DFT results

bond-breaking step NH3* → NH2* + hydrogen adatom on rhodium (111) with a preadsorbed PF3 density of 3.0 nm⁻², lateral cell area: 1.01 nm² by r2SCAN+rVV10//rev-vdW-DF2 (remark: the same calculation in rev-vdW-DF2 missed its lab check on clean surfaces' barriers; any barrier to entering the layer is left out; the slab's lower magnetic state isn't used) => E_TS relative to the gas-phase reactant 0.04 eV
amorphous Ga-Zn oxide (Ga:Zn = 1:5), Zn atom (bonded to 4 O at 1.89 to 2.05 Å), defect-free, quenched sample 3 by DFT (r2SCAN) (remark: such values missed their lab check; a learned potential made the glass) => nuclear quadrupole coupling constant C_Q of ⁶⁷Zn -16.3 MHz, η (EFG) 0.80
bare MgO (100) substrate, C atom (bonded to 3 H and Si; one of 2 alike) of intact adsorbed SiMe2(NMe2)2, surface coverage 0.71 nm⁻² by PBEsol ΔSCF on r2SCAN+rVV10 geometries (remark: its lab check passed, but had no case like this) => C 1s core-level binding energy (CLBE, from the surface's pre-adsorption vacuum level, aligned to one measured peak) 289.48 eV
wurtzite GaN, Zn_{i}, with 1 × 10²⁰ cm⁻³ of charge-neutral defects by PBEsol (partly with r2SCAN force constants) + T-matrix and Boltzmann transport (remark: the same calculation in r2SCAN missed its lab check) => mean inverse phonon lifetime at 1 THz from defect-induced force-constant changes alone 0.085 ns⁻¹, mean inverse phonon lifetime at 1.5 THz from defect-induced force-constant changes alone 0.49 ns⁻¹, mean inverse phonon lifetime at 2 THz from defect-induced force-constant changes alone 2.0 ns⁻¹, mean inverse phonon lifetime at 3 THz from defect-induced force-constant changes alone 31 ns⁻¹, mean inverse phonon lifetime at 4 THz from defect-induced force-constant changes alone 110 ns⁻¹, mean inverse phonon lifetime at 6 THz from defect-induced force-constant changes alone 99 ns⁻¹
4H-SiC, B_{C}–H_{i}, quasi-cubic C site, spin moment 1 μB in charge state -1 and 0 μB in charge state -2 by HISS (remark: one charge is never the lowest (negative U); the pair isn't bound at some charges; such values missed their lab check) => vertical photoionization energy for electron emission from charge state -2 2.20 eV, vertical photoluminescence energy for hole capture at charge -2 1.48 eV
amorphous indium-zinc oxide (1:3 In:Zn), Zn atom (bonded to 4 O; 3.72 Å from the defect) at interstitial H (charge -1; as H on metal; nearest metals Zn at 1.6 Å, Zn at 1.9 Å, In at 2.2 Å, Zn at 3.0 Å and Zn at 3.1 Å) by DFT (r2SCAN) (remark: such values missed their lab check; a learned potential made the glass; usually not the lowest form at this charge) => nuclear quadrupole coupling constant C_Q of ⁶⁷Zn 24.0 MHz, η (EFG) 0.57
gaseous RhH(CH2CHCH2)(SiCl3)(CO) by ωB97X-D3(BJ) => net dipole moment 4.47 D
amorphous-phase HfAl2O5, reaction Hf-O + H2 → Hf-H + H-O of one molecule with one Hf-O bond, one 2.07 Å bond taken as a low-product site, its attacked Hf bound to 7 O and its leaving O bound to 2 Al and 1 Hf at 103° and 104° to the bond by r2SCAN+rVV10 (remark: barely checked against measurements; a learned potential made the glass; probably about 0.2 eV too low, to judge by coupled cluster on molecules; the search is unsure in glasses with a metal; the attacked bond doesn't fully break; a higher saddle may lie on the way) => E_TS (vs. free gas + empty glass) 1.58 eV, activation energy E_a from the lowest-energy pre-reaction state at the bond 1.04 eV
the reaction CH2CH* → CH2C* + H* on Al/Ru-terminated RuAl(110) by rev-vdW-DF2 => d(C–H) at the transition state for the bond being cleaved 1.38 Å, magnitude of the TS imaginary frequency with the slab atoms held fixed 445 1/cm, net QTAIM charge on the adsorbate in the transition state -0.70 e, ZPE correction to the forward barrier -0.15 eV
OH-terminated α-cristobalite SiO2(101) with 4.9 single Si-OH groups per nm², band of the O-H stretch of hydrogen-bonded OH bonded to Si (2 modes per cell) at the reacting site before the step Hf-O-H* + AlMe3 → Hf-O-AlMe2* + CH4 (earlier: HfCl4 binds at O-H and loses Cl as HCl, then H2O replaces the grafted group's Cl with OH, releasing HCl (three times)), A_cell = 1.6 nm² by r2SCAN+rVV10 (remark: such values missed their lab check in r2SCAN+rVV10) => harmonic band position averaged over modes with intensities as weights 3338 1/cm, harmonic freq. (deuterated, H → D) 2438 1/cm
HfO2 [Pca21], Zr on Hf's site, net spin 0 μB at charge 0 and 1 μB at charge -1 by hybrid DFT (HSE06) => ΔQ (0/-1) 2.04 amu^½ Å, ΔR_max between charge states 0 and -1 0.19 Å
amorphous InGaZnO4, O atom (neighbours Ga at 1.85 Å (which has 4 O), Ga at 1.98 Å (5 O), In at 2.25 Å (5 O); 2.39 Å from the defect) at an O vacancy (charge +2; the missing O was bonded to 2 Ga and 1 Zn; nearest metals Zn at 2.1 Å, Ga at 2.4 Å, Zn at 2.9 Å, Ga at 2.9 Å and In at 3.1 Å) by HSE06 on r2SCAN geometries (remark: such values missed their lab check; a learned potential made the glass) => ¹⁷O quadrupole coupling C_Q (eQV_zz/h) -3.91 MHz, η (EFG) 0.76
Hf0.5Zr0.5O2:Ag (Pca2₁, 6.25% cation-site substitution, 4.69% of O sites vacant for charge balance), no applied stress, one quasirandom Hf15Zr15Ag2O61 supercell, single-domain homogeneous reversal, Pbcm-mediated, O crossing from one side of the cation planes to the other by HSE06 on r2SCAN+rVV10 geometries => theoretical E_gap (at the transition state) 3.78 eV
amorphous In-Ga-Zn oxide (In:Ga:Zn = 10:1:1), Ga atom (neighbours O at 1.83, 1.84 and 1.85 Å; H at 1.68 Å; nearest metal In at 2.89 Å; 1.68 Å from the defect) at an O vacancy holding two H (charge +2; as one H on metal and a hydroxyl; the missing O was bonded to 2 In and 1 Ga; nearest metals Ga at 1.8 Å, In at 2.0 Å, In at 2.3 Å, In at 3.2 Å and In at 3.5 Å) by HSE06 ΔSCF on r2SCAN geometries (remark: not checked against measurements; a learned potential made the glass; without the cell's charged background, about 0.2 eV higher per unit of positive charge) => core-electron binding energy shift ΔCEBE of Ga 2p from the Ga mean in the defect-free film 0.57 eV
Ti2N(100) surface [P4_2/mnm], anti-rutile-type structure, 19.7 Å slab, relaxed in the 1×1 cell, cut between atomic planes 0.46 Å apart, with Ti outermost on both sides, for the outermost Ti atom by DFT (r2SCAN) (remark: r2SCAN probably overstates the clean faces' magnetism) => vertical shift from the bulk lattice site (positive towards the vacuum) -0.20 Å, in-plane displacement from the bulk position 0.12 Å, QTAIM atomic charge 0.76 e, d_min(Ti-N) 1.988 Å, on-site magnetic moment m 0.66 μ_B
interstitial Pd atom in amorphous hydrogenated silicon nitride, a-SiN:H, containing 20 at.% H, charge state q = 0, lowest-energy site per supercell, averaged over supercells by PBEsol on r2SCAN geometries (remark: not checked against measurements; the glass is a bond-switching model; the guest binds to a flaw of the glass in some cells) => E_sol (ref. bulk Pd) 0.94 eV, solution energy relative to a free Pd atom -3.50 eV